ordered ZnSi₀.₅Ge₀.₅N₂ (Pc)
functional: HSE06
calculated bandgap: 4.18 eV

Sn₂CuAuNi₄ (R3̄m)
functional: AM05
remark: doubtful: it includes the strain energy of another functional's geometry
enthalpy of formation: -0.11 eV per atom

Cu4BrCl3 (P-43m)
functional: PBEsol
enthalpy of formation: -0.39 eV per atom

NbTiZrN₃ (Imm2), (010) slab, 8.8 Å slab
functional: PBE
WF: 2.60 eV

TiCoSi (Pnma), (100) surface, 12.2 Å film
functional: r2SCAN
WF: 4.89 eV

Al₂Ga₂GeO₈ (C2/m)
functional: MACE-MPA-0 (machine-learned potential)
frequency of the lowest Γ-point optical mode (negative values denote imaginary frequencies): 109.9 cm-1

In₂Ag₃Ni (Pm)
functional: revTPSS
density of states N(E) averaged over approximately EF ± 0.4 eV: 0.406 states/eV per atom

CsRbAgSbCl6 (F-43m)
functional: PBEsol
incompressibility: 31 GPa

In2SeS (R3m), sheet, 2 layers
functional: HSE06@PBE
calculated direct band gap: 1.908 eV

AlZnMn₂ (P4/mmm)
functional: PBEsol
density of states N(E) averaged over approximately EF ± 0.2 eV: 0.727 states/eV per atom
⟨vF⟩: 3.599 10⁵ m/s
electron spin polarization in an energy window around EF: -50.97 %
maximum atom-resolved spin moment: 2.622 Bohr magnetons

NiNbSi (F4̄3m), (110) slab, 4.0 Å slab
functional: PBEsol
average distance from each atom to its closest neighbor: 2.351 Å
film thickness measured between the outermost atomic centers: 2.031 Å
minimum atomic pair distance r_min: 2.310 Å

SnGe₂Se₂Te (P3m1), (112̄0) slab, 6.2 Å slab
functional: PBE
surface formation energy: 0.30 J m⁻²

GaCo₃ (P6₃/mmc), Ga-site Li (LiGa), 1/6 substitution
functional: MACE-MPA-0 (machine-learned potential)
substitution energy: 1.02 eV

ordered MoS₀.₅SeTe₀.₅ (P2₁/m), sheet, 1 monolayer
functional: PBE
remark: doubtful
valence band maximum below the vacuum level: 5.08 eV

boron nitride, B-site Sn (SnB) in a sheet, 1/16 substitution
functional: LDA
remark: doubtful
electron affinity: 5.08 eV

ZnNiLa (P6̄2m)
functional: MACE-MPA-0 (machine-learned potential)
volume per atom: 20.0 Å3/atom